{"formula": "Hf₂NbAu", "sg": "P4/mmm", "xc": "DFT-r2SCAN", "bare plasma frequency ω_pl [eV]": 5.36, "root-mean-square Fermi velocity [×10⁵ m/s]": 4.94, "product of electrical resistivity ρ and carrier mean free path λ [×10⁻¹⁶ Ω m²]": 8.74, "smallest intraband plasma frequency [eV]": 4.50, "ω_p,max [eV]": 5.75, "product of resistivity and electron mean free path along the most favourable axis [×10⁻¹⁶ Ω m²]": 7.69}
{"formula": "Pd₆Cu₅Au", "sg": "Cmmm", "xc": "DFT-r2SCAN", "bare plasma frequency ω_pl [eV]": 5.18, "root-mean-square Fermi velocity [×10⁵ m/s]": 4.92, "product of electrical resistivity ρ and carrier mean free path λ [×10⁻¹⁶ Ω m²]": 11.4, "smallest intraband plasma frequency [eV]": 4.91, "ω_p,max [eV]": 5.63, "product of resistivity and electron mean free path along the most favourable axis [×10⁻¹⁶ Ω m²]": 10.5}
{"formula": "Na₃Pu₂VSe₆", "sg": "C2/m", "xc": "DFT-r2SCAN", "bare plasma frequency ω_pl [eV]": 0.37, "root-mean-square Fermi velocity [×10⁵ m/s]": 1.09, "product of electrical resistivity ρ and carrier mean free path λ [×10⁻¹⁶ Ω m²]": 433, "smallest intraband plasma frequency [eV]": 0.14, "ω_p,max [eV]": 0.56, "product of resistivity and electron mean free path along the most favourable axis [×10⁻¹⁶ Ω m²]": 198}
{"formula": "Fe2Sb", "sg": "P4/nmm", "xc": "DFT-r2SCAN", "bare plasma frequency ω_pl [eV]": 4.15, "root-mean-square Fermi velocity [×10⁵ m/s]": 5.27, "product of electrical resistivity ρ and carrier mean free path λ [×10⁻¹⁶ Ω m²]": 16.1, "smallest intraband plasma frequency [eV]": 1.81, "ω_p,max [eV]": 4.92, "product of resistivity and electron mean free path along the most favourable axis [×10⁻¹⁶ Ω m²]": 11.8}
{"formula": "SrSn₂Te₄", "sg": "Cmcm", "xc": "r²SCAN+rVV10", "bare plasma frequency ω_pl [eV]": 0.57, "root-mean-square Fermi velocity [×10⁵ m/s]": 2.78, "product of electrical resistivity ρ and carrier mean free path λ [×10⁻¹⁶ Ω m²]": 472, "smallest intraband plasma frequency [eV]": 0.36, "ω_p,max [eV]": 0.83, "product of resistivity and electron mean free path along the most favourable axis [×10⁻¹⁶ Ω m²]": 240}
{"formula": "SrPtAuIn", "sg": "R3m", "xc": "DFT-r2SCAN", "bare plasma frequency ω_pl [eV]": 5.70, "root-mean-square Fermi velocity [×10⁵ m/s]": 8.41, "product of electrical resistivity ρ and carrier mean free path λ [×10⁻¹⁶ Ω m²]": 14.0, "smallest intraband plasma frequency [eV]": 3.30, "ω_p,max [eV]": 6.58, "product of resistivity and electron mean free path along the most favourable axis [×10⁻¹⁶ Ω m²]": 11.0}
{"formula": "Au₃Sn₂Si", "sg": "C2/c", "xc": "DFT-r2SCAN", "bare plasma frequency ω_pl [eV]": 4.56, "root-mean-square Fermi velocity [×10⁵ m/s]": 7.13, "product of electrical resistivity ρ and carrier mean free path λ [×10⁻¹⁶ Ω m²]": 18.5, "smallest intraband plasma frequency [eV]": 4.06, "ω_p,max [eV]": 4.82, "product of resistivity and electron mean free path along the most favourable axis [×10⁻¹⁶ Ω m²]": 16.4}
{"formula": "ScSnTe₃", "sg": "P2₁/m", "xc": "r²SCAN+rVV10", "bare plasma frequency ω_pl [eV]": 2.15, "root-mean-square Fermi velocity [×10⁵ m/s]": 4.07, "product of electrical resistivity ρ and carrier mean free path λ [×10⁻¹⁶ Ω m²]": 45.5, "smallest intraband plasma frequency [eV]": 1.53, "ω_p,max [eV]": 2.48, "product of resistivity and electron mean free path along the most favourable axis [×10⁻¹⁶ Ω m²]": 34.1}